First-principles data

Ag2 Hg1 Se2 Si1 Te2 (C2), interstitial Al | a hydrogen-like model (on r²SCAN+rVV10's band mass) (remark: a hydrogen-like estimate) | defect's donor level by HSE06, below the conduction-band bottom: 0.01 eV
NiAs-type magnesium telluride (P63/mmc), substitutional Tl impurity at the Mg site | the study of a defect in HSE06 (in r²SCAN+rVV10's lattice) | defect's donor level by HSE06, below the conduction-band bottom: 1.06 eV | defect's acceptor level by HSE06, above the valence-band top: 0.65 eV | defect's deepest level by HSE06, from the nearer band edge: 0.65 eV
high-temperature La2WO6, substitutional vanadium impurity at the La site | the study of a defect in HSE06 (with r²SCAN's lattice and size correction) | defect's donor level by HSE06, below the conduction-band bottom: 1.76 eV | defect's acceptor level by HSE06, above the valence-band top: 3.56 eV | defect's deepest level by HSE06, from the nearer band edge: 1.76 eV
palladium selenite (C2/m), interstitial Cu | the study of a defect in HSE06 (with r²SCAN+rVV10's lattice and size correction) | defect's donor level by HSE06, below the conduction-band bottom: 0.66 eV | defect's deepest level by HSE06, from the nearer band edge: 0.66 eV
CaFe2O4-type strontium indate, substitutional Hf impurity at the Sr site | a hydrogen-like model (on r²SCAN's band mass) (remark: a hydrogen-like estimate) | defect's donor level by HSE06, below the conduction-band bottom: 0.02 eV
hexagonal gallium nitride, substitutional Os impurity at the Ga site | the study of a defect in HSE06 (with r²SCAN's lattice and size correction) | defect's donor level by HSE06, below the conduction-band bottom: 0.31 eV | defect's deepest level by HSE06, from the nearer band edge: 0.97 eV
Hf7 O16 Zr1 (P-1), substitutional H impurity at the O site | the study of a defect in HSE06 (with r²SCAN's lattice and size correction) | defect's donor level by HSE06, below the conduction-band bottom: 0.57 eV | defect's acceptor level by HSE06, above the valence-band top: 5.41 eV | defect's deepest level by HSE06, from the nearer band edge: 0.57 eV
Ga7AlSb8 (F-43m), Ru on Al's site | the study of a defect in HSE06 (with r²SCAN+rVV10's lattice and size correction) | defect's donor level by HSE06, below the conduction-band bottom: 0.68 eV | defect's acceptor level by HSE06, above the valence-band top: 0.67 eV | defect's deepest level by HSE06, from the nearer band edge: 0.26 eV